Computed values

Task: estimate the r2SCAN result for cubic HfNi₄Zn (space group F-43m).
Answer: average energy of a set of vacancies 1.64 eV

Q: What does r2SCAN give for monoclinic Ti₂Ni₇ (space group C2/m)?
A: The average energy of a set of vacancies is 1.62 eV.

Task: estimate the r2SCAN result for Ta4WGe3 (space group I4/mcm).
Answer: average energy of a set of vacancies 1.40 eV

Task: estimate the r2SCAN result for cubic Dy₅Lu₃Ir₂Ga₂ (space group F-43m).
Answer: average energy of a set of vacancies 1.92 eV